First-principles data

## wurtzite ZnO (space group P6_3mc), V_Zn-In_Zn associate, spin-polarized, total moment 1 μB at charge state 0 and 0 μB at charge state -1
r2SCAN results
mass-weighted displacement ΔQ between the charge states (0/-1): 1.06 amu^½ Å
largest displacement of an atom between the charge states (0/-1): 0.05 Å

## Ge–Ge oxidation by H2O2(aq) in the GeH2(GeH3)-GeH3 cluster model of Ge, oxidation by a one-step mechanism, 1 mol dm⁻³ etchant, 6 explicit water molecules added
r2SCAN-D4/SMD//B3LYP-D4 results
remark: this method missed its lab check; another saddle is lower in this method; ωB97M-V's barriers for Ge and SiGe are far above those from measured etch rates
Gibbs energy barrier at 25 °C (largest rise from the reactants or any minimum reached first): 135.5 kJ/mol
log10 of the Eyring rate per bond in s⁻¹ (25 °C, 1 mol/L of etchant): -10.9